DFT results

| Formula | Space group | System | Functional | Remark | Result | observed |
|---|---|---|---|---|---|---|
| NbSi<sub>3</sub>C<sub>4</sub> | #160 | - | PBEsol | - | mean atomic volume 11.3 A^3/atom | - |
| polar orthorhombic ZrO<sub>2</sub>(100) surface | - | 10.5 Å thin film | PBEsol | - | valence band maximum below the vacuum level 7.34 eV | - |
| TiSi2 | - | (001) film, about 7 Å thick, with Ni for the outermost Si | PBE | - | average distance from each atom to its closest neighbor 2.388 angstrom; height difference Δz between the highest and lowest atoms 5.145 angstrom; substituent–host nearest-neighbor distance in the film 2.334 angstrom | - |
| TiZrS<sub>4</sub>(010) surface | #11 | 3.7 Å thin film | PBEsol | - | E<sub>vac</sub> − E<sub>CBM</sub> 4.99 eV | - |
| Sn2SSe | Amm2 | sheet, 4 layers | HSE06@PBE | doubtful | E<sub>vac</sub> − E<sub>CBM</sub> 3.28 eV | - |
| Li2TaSbO6 | R-3 | (11-20) surface, 5.2 Å film | PW91 | - | computed lowest direct bandgap 2.448 eV | - |
| Ag2As2S3TeSe2 | Cm | - | PBEsol | - | enthalpy of formation 0.03 eV/atom | - |
| In<sub>3</sub>Ag<sub>3</sub>Mg<sub>2</sub> | #187 | neutral Ag<sub>Mg</sub> (site 2 of 2), supercell size: 24 atoms | PBE | - | average outward breathing displacement of the defect's nearest neighbours -0.014 angstrom; displacement d<sub>max</sub> of the most displaced host atom 0.061 angstrom | - |
| BaNbSbO6 | P312 | - | r2SCAN | - | mean atomic volume 15.8 A^3/atom | - |
| Mg3ZnO4 | R-3m | (11-20) surface, 7.5 Å film | PBE | - | computed lowest direct bandgap 1.335 eV | - |
| Ge<sub>2</sub>NI | #31 | nanosheet, 1 layer thick | LDA | - | valence band maximum below the vacuum level 5.36 eV | - |
| SiS<sub>2</sub> | #14 | nanosheet, 1 layer thick | PBE+D3(BJ) | - | E<sub>vac</sub> − E<sub>CBM</sub> 3.20 eV | - |
| W<sub>2</sub>Ta<sub>2</sub>Ge<sub>3</sub>Si<sub>5</sub> | #6 | neutral Ge<sub>Si</sub> (site 4 of 5), 24-atom cell, μ<sub>i</sub> = μ<sub>i</sub>(pure element) | r2SCAN | - | E<sub>form</sub> 0.48 eV | - |
| MgGeP<sub>2</sub>(110) surface | #122 | 8.2 Å thin film | SCAN | doubtful: it includes the strain energy of another functional's geometry | surface energy per unit area 0.84 J/m² | - |
| NiCoVSi<sub>3</sub> | #160 | - | PBEsol | - | elastic constant C<sub>13</sub> 110.2 GPa; elastic constant C<sub>33</sub> 343.1 GPa; elastic constant C<sub>44</sub> 82.79 GPa | - |
| MoReS2Te2 | Imm2 | (110) surface, 5.1 Å film | r2SCAN | - | N(E) within ~0.2 eV of E<sub>F</sub> 0.400 states/eV per atom | - |
| rutile-type IrO<sub>2</sub>(001) surface | - | 9.5 Å thin film | PBEsol | - | average distance from each atom to its closest neighbor 1.927 angstrom; distance between the top and bottom atomic planes of the slab 7.946 angstrom; minimum nearest-neighbour distance 1.891 angstrom | - |
| MoWTe4 | - | sheet | PBEsol | - | average distance from each atom to its closest neighbor 2.734 angstrom; height difference Δz between the highest and lowest atoms 4.169 angstrom; average distance from Mo to its 8 nearest neighbors 2.775 angstrom; average distance from W to its 8 nearest neighbors 2.774 angstrom | - |
| TiZrBa<sub>2</sub>O<sub>6</sub> | #99 | Ta<sub>Ti</sub>, 1 in every 4 substituted | PBEsol | - | substitution energy E<sub>sub</sub> 0.87 eV | - |
| orthorhombic BaH<sub>2</sub>(010) surface | - | 8.2 Å thin film | PBE | - | E<sub>vac</sub> − E<sub>CBM</sub> 1.02 eV | - |
| CrOCl | - | neutral V<sub>O</sub> in a sheet, supercell size: 24 atoms | vdW-DF-C09 | - | E<sub>vac</sub> − E<sub>CBM</sub> 4.96 eV | - |
| B1 PbTe | - | Ag<sub>Pb</sub>, 1 in every 16 substituted | PBE | - | computed largest energy gap near the Fermi level 0.674 eV; computed HOMO-LUMO energy gap ΔE<sub>HL</sub> 0.000 eV | undoped PbTe (cubic, Fm-3m): band gap 0.31 eV (298 K) |
| C40 VSi2 | P6422 | (0001) surface, 8.5 Å film | LDA | doubtful: it includes the strain energy of another functional's geometry | surface energy per unit area 2.52 J/m² | - |
| theophrastite (H<sub>2</sub>NiO<sub>2</sub>) | - | nanosheet, 2 monolayers | LDA+U | - | valence band maximum below the vacuum level 3.40 eV | - |